When a C atom (in a molecule with no bond to the surface; bonded to H, O and C) of intact adsorbed MeCHO on amorphous SiO2 surface with OH at an areal density of 4.1 nm⁻² (coverage 0.69 per nm²) is calculated with r²SCAN+rVV10 (remark: one small patch, and a learned potential made the glass; the surface is metastable, as it has a lower form; at best metastable, as a reacted form is lower), the carbon–hydrogen bond length is 1.11 Å, the carbon–oxygen bond length is 1.22 Å, the d_C-C is 1.48 Å and the Δz above the uppermost heavy atom of the adsorbate-free surface is -0.6 Å.
We ran r²SCAN+rVV10 on a C atom (bonded to 3 H and Al; C-Al 2.00 Å; one of 2 alike) of intact adsorbed AlMe3 on amorphous InGaZnO4 surface with OH at an areal density of 6.9 nm⁻² (coverage 0.86 per nm²) (remark: one small patch, and a learned potential made the glass; the surface is metastable, as it has a lower form; at best metastable, as a reacted form is lower) and found that its carbon–hydrogen bond length is 1.10 Å and its Δz above the uppermost heavy atom of the adsorbate-free surface is 1.4 Å.
We ran r²SCAN+rVV10 on a C atom (in CH3AlCl; bonded to 3 H and Al) of reacted AlMeCl2 (split into CH3AlCl (on Ru) and Cl (on Ru)) on Ru(0001) (clean surface) (coverage 0.99 per nm²) (remark: other products may be lower) and found that its carbon–hydrogen bond length is 1.09 Å, its carbon–aluminum bond length is 1.95 Å and its Δz above the uppermost heavy atom of the adsorbate-free surface is 3.9 Å.
When a C atom (bonded to H and 3 F) of intact adsorbed CHF3 on clean α-Al2O3(0001) surface (coverage 0.73 per nm²) is calculated with r²SCAN+rVV10, the carbon–hydrogen bond length is 1.09 Å, the d_min(C–F) is 1.31 Å, the longest C–F bond is 1.46 Å and the Δz above the uppermost heavy atom of the adsorbate-free surface is 2.5 Å.
We ran r²SCAN+rVV10 on a C atom (bonded to H and 2 C) of intact adsorbed hexafluoroacetylacetone (enol) on monoclinic HfO2(-111) hydroxylated to 2.3 bridged and 2.3 terminal OH groups/nm² (coverage 0.76 per nm²) (remark: at best metastable, as a reacted form is lower; a bond of the surface opens) and found that its carbon–hydrogen bond length is 1.08 Å, its d_min(C–C) is 1.35 Å, its longest C–C bond length is 1.51 Å and its Δz above the uppermost heavy atom of the adsorbate-free surface is 1.3 Å.
When a C atom (bonded to H, C and N; one of 2 alike) of intact adsorbed imidazole on Cl-covered Si(100)-p(2×1) with all dimers doubly occupied (one Cl per dimer Si) (coverage 0.85 per nm²) is calculated with r²SCAN+rVV10 (remark: a bond of the surface opens), the carbon–hydrogen bond length is 1.08 Å, the d_C-C is 1.36 Å, the carbon–nitrogen bond length is 1.39 Å and the Δz above the uppermost heavy atom of the adsorbate-free surface is 0.9 Å.
When a C atom (bonded to 3 H and Ga; one of 2 alike) of intact adsorbed GaMe3 on Mo(110)-(2×1)-O (θ = 1/2, 3-fold hollow sites) (coverage 0.89 per nm²) is calculated with r²SCAN+rVV10 (remark: at best metastable, as a reacted form is lower), the carbon–hydrogen bond length is 1.09 Å, the carbon–gallium bond length is 1.95 Å and the Δz above the uppermost heavy atom of the adsorbate-free surface is 2.8 Å.
When a C atom (bonded to H, O and C, and to N of the surface) of intact adsorbed MeCHO on NH2/NH-terminated a-Si3N4 (4.3 NH2 nm⁻², 4.3 NH nm⁻²) (coverage 0.86 per nm²) is calculated with r²SCAN+rVV10 (remark: one small patch, and a learned potential made the glass; the surface is metastable, as it has a lower form; at best metastable, as a reacted form is lower), the carbon–hydrogen bond length is 1.09 Å, the carbon–oxygen bond length is 1.39 Å, the d_C-C is 1.51 Å, the interatomic distance of the C-N bond (adsorbate to substrate) is 1.53 Å and the Δz above the uppermost heavy atom of the adsorbate-free surface is 0.0 Å.
We ran r²SCAN+rVV10 on a C atom (in C2H6N; bonded to 3 H and N; one of 2 alike) of the adsorbed product of the step SiMe3(NMe2) → SiMe3* + NMe2* on Pd(111) (clean surface) (coverage 0.95 per nm²) (remark: the product may have lower forms) and found that its carbon–hydrogen bond length is 1.10 Å, its carbon–nitrogen bond length is 1.47 Å and its Δz above the uppermost heavy atom of the adsorbate-free surface is 2.6 Å.
When a C atom (bonded to 2 H, C and Al) of intact adsorbed AlEt3 on bare RuAl(110) surface (coverage 1.00 per nm²) is calculated with r²SCAN+rVV10, the carbon–hydrogen bond length is 1.10 Å, the d_C-C is 1.52 Å, the carbon–aluminum bond length is 2.00 Å and the Δz above the uppermost heavy atom of the adsorbate-free surface is 3.3 Å.